First-principles data

formula	space group	case	method	E_C − E_D [eV]	acceptor CTL w.r.t. VBM [eV]	distance of the deepest charge transition level from the closer band edge [eV]
chalcopyrite AgGaSe2	I-42d	Se vacancy	r2SCAN, against HSE06's band edges	0.83	0.89	0.57